| formula | case | method | remark | ionization energy of occupied level 8, counted from the highest, degenerate levels grouped [eV] | ionization energy of occupied level 9, counted from the highest, degenerate levels grouped [eV] | ionization energy of occupied level 10, counted from the highest, degenerate levels grouped [eV] |
|---|---|---|---|---|---|---|
| gaseous AsH2(OMe) | name: methoxyarsine | G0W0@ωB97X-D3(BJ)//ωB97X-D3(BJ) | not checked against measurements | 20.2 | 22.6 | 31.1 |